DFT results

r2SCAN on HSE06 geometries predicts that hafnium-site scandium in monoclinic hafnium(IV) oxide (charge 0, spin 1/2, about C1 symmetry, nucleus: O with 2 Hf at 2.02 to 2.10 Å and 1 Sc at 2.05 Å, 2.76 Å from the atom with the most spin) (remark: a lower, rearranged state exists; in a test radical the isotropic part was over 25% off the all-electron value) has a Fermi contact hyperfine coupling a_iso of ¹⁷O of -9.42 MHz and a ¹⁷O anisotropic HFCC A_aniso (A∥ = A_iso + 2A_aniso) of -8.86 MHz. r2SCAN on HSE06 geometries gives the carbon–germanium complex (C(Si)–Ge(Si)) in alpha-quartz silicon(IV) oxide (charge -1, spin 1/2, about C1 symmetry, nucleus: O with 1 Si at 1.60 Å and 1 Ge at 1.81 Å, 1.81 Å from the atom with the most spin) (remark: this charge is never the stable one; in a test radical the isotropic part was over 25% off the all-electron value) a Fermi contact hyperfine coupling a_iso of ¹⁷O of -58.5 MHz and a ¹⁷O anisotropic HFCC A_aniso (A∥ = A_iso + 2A_aniso) of -5.98 MHz.